First-principles data

CrPt6Tl (space group P4/mmm) by revTPSS => formation energy per atom -0.15 eV/atom
Pt5Mo3 (space group Pmm2, No. 25) by DFT (PBEsol) => formation energy per atom -0.25 eV/atom